DFT results

NbRu4Al3 (Cmmm, #65), under biaxial strain of +1.6% in the (100) plane by PET-MAD-S 1.6 (machine-learned potential) → atomic volume 14.3 Å^3/atom